r2SCAN predicts that a (100)-oriented surface of Al₄GaSb₅ (Imm2, no. 44) (8.7 Å film) has a mean nearest-neighbour distance of 2.651 Å, a height difference between the highest and lowest nuclei in the film of 7.115 Å and a minimum interatomic distance of 2.629 Å.
rVV10 gives a sheet of SnCuO2 (P4mm) (2 layers) a mean nearest-neighbour distance of 2.040 Å, a thickness d from the bottommost to the topmost atom of 6.000 Å and an average spacing between adjacent layers of 4.419 Å.